Computed values

Formula	System	Method	Remark	Shortest bond from adsorbate O to surface Hf [angstrom]	H-bond distance (shortest), adsorbate O-H donor, H···O acceptor [angstrom]	Largest Δr(O–H) upon adsorption [angstrom]
EtOH adsorbed on aminated monoclinic HfO2(001), with 3.8 bridging NH2 and 3.8 bridging OH per nm²	coverage 0.95 per nm², intact	r2SCAN+rVV10	the surface is metastable, as it has a lower form	2.37	1.83	0.028